First-principles data

compound; space group; functional; calculated widest gap near the Fermi level [eV]; calculated gap between filled and empty levels [eV]
Ga2Al3As5; C2; DFT (LDA); 1.211; 1.211